Density, by material and method

### B20 MnSi
| source | value | notes |
|---|---|---|
| experiment | 5.9 g/cm³ | cubic |
| DFT-PBE | 5.98 g/cm³ | calculated |
| DFT (LDA) | 6.323 g/cm³ | calculated |
| DFT-PBEsol | 6.17 g/cm³ | calculated |
| DFT-r2SCAN | 5.83 g/cm³ | calculated |
| optB86b-vdW | 6.04 g/cm³ | calculated |

### K2CuF4 (I4/mmm)
| source | value | notes |
|---|---|---|
| experiment | 3.29 g/cm³ | - |
| DFT-r2SCAN | 3.39 g/cm³ | calculated |
| r2SCAN+rVV10 | 3.45 g/cm³ | calculated |
| r2SCAN+U | 3.36 g/cm³ | calculated |

### Cd2Ge7O16 (P-4b2)
| source | value | notes |
|---|---|---|
| experiment | 5.6 g/cm³ | - |
| DFT-r2SCAN | 5.54 g/cm³ | calculated |
| DFT-HSE06 | 5.52 g/cm³ | calculated |

### Cu7Hg6 (I-43m)
| source | value | notes |
|---|---|---|
| experiment | 13 g/cm³ | kolymite, measured directly |
| experiment | 13.1 g/cm³ | kolymite, calculated from cell |
| DFT-r2SCAN | 12.91 g/cm³ | calculated |

### graphite (C) (P63/mmc)
| source | value | notes |
|---|---|---|
| experiment | 2.22 g/cm³ | graphite, true density |
| experiment | 2.25 g/cm³ | hexagonal, 293 K |
| r2SCAN+rVV10 | 2.29 g/cm³ | calculated |
| r2SCAN+D3 | 2.27 g/cm³ | calculated |
| rev-vdW-DF2 | 2.291 g/cm³ | calculated |
| r2SCAN+D4 | 2.27 g/cm³ | calculated |
| rVV10 | 2.239 g/cm³ | calculated |

### Rb2MnF6 (Fm-3m)
| source | value | notes |
|---|---|---|
| experiment | 3.7 g/cm³ | cubic, K2PtCl6 type, flotation |
| r2SCAN+U+rVV10 | 3.87 g/cm³ | calculated |
| DFT-PBE | 3.4 g/cm³ | calculated |
| r2SCAN+U | 3.71 g/cm³ | calculated |
| DFT-r2SCAN | 3.72 g/cm³ | calculated |
| DFT-PBEsol | 3.724 g/cm³ | calculated |

### MoF5 (C2/m)
| source | value | notes |
|---|---|---|
| experiment | 3.5 g/cm³ | monoclinic, 298 K |
| experiment | 3.44 g/cm³ | monoclinic |
| r2SCAN+U+rVV10 | 3.96 g/cm³ | calculated |
| rev-vdW-DF2 | 3.794 g/cm³ | calculated |
| r2SCAN+U | 3.62 g/cm³ | calculated |

### Li3P (P63/mmc)
| source | value | notes |
|---|---|---|
| experiment | 1.43 g/cm³ | hexagonal |
| experiment | 1.44 g/cm³ | hexagonal, calculated from X-ray cell |
| HSE06+D3 | 1.63 g/cm³ | calculated |
| DFT (LDA) | 1.57 g/cm³ | calculated |

### Pu5Pt3 (P63/mcm)
| source | value | notes |
|---|---|---|
| experiment | 15.4 g/cm³ | Mn5Si3 type |
| DFT-r2SCAN | 15.46 g/cm³ | calculated |

### scheelite-type BaMoO4 (I41/a)
| source | value | notes |
|---|---|---|
| experiment | 4.975 g/cm³ | 298 K |
| experiment | 4.87 g/cm³ | scheelite, X-ray density, X-ray diffraction |
| experiment | 5.01 g/cm³ | tetragonal, 298 K |
| DFT-PBE | 4.77 g/cm³ | calculated |
| DFT-HSE06 | 4.88 g/cm³ | calculated |
| DFT-r2SCAN | 4.91 g/cm³ | calculated |
| PBE0 | 4.89 g/cm³ | calculated |
| DFT-PBEsol | 5.036 g/cm³ | calculated |

### LiMnO2 (Pmmn)
| source | value | notes |
|---|---|---|
| experiment | 4.2 g/cm³ | orthorhombic |
| DFT-HSE06 | 4.25 g/cm³ | calculated |
| PBE0 | 4.25 g/cm³ | calculated |
| r2SCAN+U+rVV10 | 4.28 g/cm³ | calculated |
| DFT-PBE | 4.14 g/cm³ | calculated |
| DFT-r2SCAN | 4.27 g/cm³ | calculated |

### ZrSnTe (P4/nmm)
| source | value | notes |
|---|---|---|
| experiment | 7.826 g/cm³ | tetragonal, calculated from X-ray cell |
| DFT-r2SCAN | 7.61 g/cm³ | calculated |
| rev-vdW-DF2 | 7.68 g/cm³ | calculated |
| DFT-PBEsol | 7.892 g/cm³ | calculated |
| DFT-PBE | 7.565 g/cm³ | calculated |
| PBE+D3(BJ) | 7.871 g/cm³ | calculated |

### D022 TiAl3
| source | value | notes |
|---|---|---|
| experiment | 3.36 g/cm³ | - |
| DFT-PBEsol | 3.434 g/cm³ | calculated |
| r2SCAN+rVV10 | 3.43 g/cm³ | calculated |
| DFT-PBE | 3.358 g/cm³ | calculated |
| DFT-r2SCAN | 3.42 g/cm³ | calculated |
| DFT (LDA) | 3.516 g/cm³ | calculated |

### URu2Si2 (I4/mmm)
| source | value | notes |
|---|---|---|
| experiment | 10.1 g/cm³ | body-centred tetragonal |
| DFT-r2SCAN | 9.95 g/cm³ | calculated |
| DFT-PBE | 10 g/cm³ | calculated |

### TbB12 (Fm-3m)
| source | value | notes |
|---|---|---|
| experiment | 4.538 g/cm³ | UB12 type |
| experiment | 4.54 g/cm³ | cubic, theoretical density from lattice |
| DFT-r2SCAN | 4.55 g/cm³ | calculated |
| DFT-PBEsol | 4.654 g/cm³ | calculated |

### EuSF (P4/nmm)
| source | value | notes |
|---|---|---|
| experiment | 6.669 g/cm³ | tetragonal PbFCl type, X-ray density |
| DFT-r2SCAN | 6.36 g/cm³ | calculated |